NbWO₄ [P2/m] was studied in rVV10, where its formation energy equals -2.02 eV per atom.